First-principles data

Crystal  Space group  Case  Theory  Remark  Result
4H-carborundum  P63mc, No. 186  F_{i}-Sc_{Si} pair, 4H polytype, charge -1, spin 1/2, on the quasi-cubic site of Si, about C1 symmetry, nucleus: C with 3 Si at 1.81 to 1.92 Å and 1 Sc at 2.26 Å, with the most spin  DD-PBE0 on HSE06 geometries  this charge is never the stable one  ¹³C Fermi contact term a 52.3 MHz; dipolar part of the ¹³C hyperfine interaction, (A∥ − A_iso)/2 53.4 MHz; spin density integrated over the atom's Voronoi cell 0.564 electrons
cubic diamond (carbon)  -  C_{i}-Al_{C} pair, charge -2, spin 1/2, about Cs symmetry, nucleus: C with 4 C at 1.50 to 1.56 Å, 2.17 Å from the atom with the most spin, mean of 2 alike  HSE06  -  ¹³C Fermi contact term a 43.5 MHz; dipolar part of the ¹³C hyperfine interaction, (A∥ − A_iso)/2 3.49 MHz; spin density integrated over the atom's Voronoi cell 0.033 electrons; net s-electron spin within the atom's projector augmented-wave sphere 0.006 electrons; PAW-sphere p spin population of the atom 0.014 electrons